DFT results

DFT-PBEsol gives a gallium atom occupying a selenium lattice site in CuAuSeS₃ [P2₁/m, No. 11] (dopant: Ga, 12.5%) (remark: doubtful) a net spin moment of the cell of 0.497 μB and a largest spin moment on one atom of 0.057 μB.
DFT-HSE06 predicts that the (001) surface of BaSr [Fd-3m] (9.6 Å film) has a calculated band gap of 0.0 eV.
r2SCAN+rVV10 predicts that a BiMnCuSe₃(0 1 0) slab [P2₁/m, No. 11] (7.9 Å thick film) (remark: not the ground state) has an electron affinity of 4.3 eV.
SCAN+rVV10 predicts that ZnHgCdSe₃ [Cm, No. 8] has a mean electron mass of 0.04 m_e.